Computed values

crystal; space group; system; lab value; theory; remark; energy of formation [eV per atom]
SnPbZrRuO6; R3m; m/n superlattice, m = 1, n = 1; -; MACE-MPA-0 (machine-learned potential); -; -1.8
BiSbSTe2; -; ultrathin sheet; -; r2SCAN+D3(BJ); -; -0.1
NaLiAl2S4; P3m1; m/n superlattice, m = 2, n = 2; -; SevenNet-l3i5 (machine-learned potential); -; -1.1
Hg2Zn2Se2TeS; P3m1; 1 + 1 superlattice; -; PET-OMat-S+D3(BJ) (machine-learned potential); -; -0.3
HfTaZr2Nb2N6; P3m1; 1 + 1 superlattice; -; RPBE; doubtful: it includes the strain energy of another functional's geometry; -1.1
orthorhombic iron disulfide; -; -; formation enthalpy -169.4 kJ/mol, or -0.5852 eV/atom (marcasite, 298 K); PET-OMat-S+D3(BJ) (machine-learned potential); -; -0.8
SnGeSi2O8; Pm; 1 + 1 superlattice; -; MACE-MPA-0+D3(BJ) (machine-learned potential); -; -2.3
CdMg3Se4; Cm; -; -; r2SCAN; -; -1.3
LaTeF; P6_3mc; -; -; PBEsol; -; -2.5
Al2GaSb3; I-4m2; -; -; PBE; -; -0.2
Ba2ZnMoO6; Fm-3m; -; -; LDA; -; -2.7
FeCoPd2B4; Pm; -; -; LDA; -; -0.3